Calculated properties

[PBEsol] TiOsP [P-62m], ε_biax = -2% in the (10-10) plane: cell volume per atom = 13.3 Å3/atom